Simulation summary

At the MACE-MPA-0 (machine-learned potential) level, Cu5Au2Al in I4/mmm shows a c11 of 212.2 GPa, a c12 of 47.37 GPa, a c13 of 127.7 GPa, a c33 of 155.6 GPa and a c44 of 76.75 GPa.